r2SCAN predicts that the Sc5Sn3/GaAs(001) interface has a specific interface energy γ_i of -0.60 J/m². r2SCAN predicts that the LaSn3/CdSe(0001) interface has a specific interface energy γ_i of -0.37 J/m². r2SCAN predicts that the TaSi2/AlP(110) interface has a specific interface energy γ_i of 1.75 J/m². r2SCAN predicts that the Cu/Ga2AsP(110) interface has a specific interface energy γ_i of 1.10 J/m².